First-principles data

Compound & Symmetry & Case & experiment & Functional & Computed widest gap near the Fermi level [eV] & Computed gap between filled and empty levels [eV] \\
\hline
rock-salt GaN & Fm-3m & Be substituting for Ga, 1 in 27 & undoped GaN (P63mc): band gap = 3.4 eV (bulk) & LDA & 0.681 & 0.000 \\
trigonal MgCd$_{2}$Se$_{2}$Te & P3m1, #156 & neutral hydrogen interstitial ($\mathrm{H_{i}}$), 24-atom cell & - & HSE06 & 1.020 & 0.000 \\